Simulation summary

In₄AlP₄As [Cm], keeping the In₄AlP₄Sb lattice / PBE0 / theoretical band gap 1.70 eV